compound; space group; case; experimental value; theory; remark; result
Ga3Al5N8; Cm; -; -; LDA; -; "calculated largest Eg near the Fermi energy 3.449 eV; calculated E_gap (HOMO-LUMO) 3.449 eV"
Al1 In1 N6 Y4; P3m1; neutral vacant Y site (site 1 of 4), 36-atom cell; -; PBEsol; doubtful: the moment doesn't fit the electron count, so bands are partly filled on this k-mesh; "calculated largest Eg near the Fermi energy 1.486 eV; calculated E_gap (HOMO-LUMO) 0.000 eV"
Cu2 Ga1 In1 O4; P-3m1; Pb replacing Ga, 1 in 4; -; PBE0; -; "calculated largest Eg near the Fermi energy 0.461 eV; calculated E_gap (HOMO-LUMO) 0.000 eV"
Al2BP3; P3m1; -; -; AM05; -; "calculated largest Eg near the Fermi energy 0.944 eV; calculated E_gap (HOMO-LUMO) 0.944 eV"
Ge1 N4 Sn1 Zn2; Pc; neutral vacant N site (site 4 of 4), 32-atom cell; -; HSEsol; -; "calculated largest Eg near the Fermi energy 1.478 eV; calculated E_gap (HOMO-LUMO) 0.316 eV; largest on-site spin moment 0.093 μ_B"
Sr2PbTiO6; P4mm; -; -; revTPSS; -; "calculated largest Eg near the Fermi energy 0.632 eV; calculated E_gap (HOMO-LUMO) 0.632 eV"
ordered Mg0.875Zn0.125O; P2/m; F replacing O (site 4 of 4), 1 in 16; -; r2SCAN; -; "calculated largest Eg near the Fermi energy 4.058 eV; calculated E_gap (HOMO-LUMO) 0.000 eV"
Ge1 O4 Ti1; C2/c; -; -; PBEsol; doubtful: it relaxed to a cell whose proportions differ from the given one's by over 8%; "calculated largest Eg near the Fermi energy 2.643 eV; calculated E_gap (HOMO-LUMO) 2.643 eV"
Bi2 Ge1 Sb2 Te7; P3m1; P replacing Te (site 6 of 7), 14.3% P; -; rev-vdW-DF2; -; "calculated largest Eg near the Fermi energy 0.210 eV; calculated E_gap (HOMO-LUMO) 0.000 eV"
luzonite-type Ga0.75In0.25P; P-43m; Co replacing Ga, 1 in 12; -; PBEsol; -; "calculated largest Eg near the Fermi energy 0.318 eV; calculated E_gap (HOMO-LUMO) 0.000 eV"
ordered Ga0.4In0.6As; Cm; -; -; HSE03; -; "calculated largest Eg near the Fermi energy 0.263 eV; calculated E_gap (HOMO-LUMO) 0.263 eV"
niobium(V) oxide; Pbam; neutral F at an interstitial site, 28-atom cell; undoped Nb2O5 (phase not stated): band gap = 3.4 eV (approximate); AM05; doubtful; calculated largest Eg near the Fermi energy 2.388 eV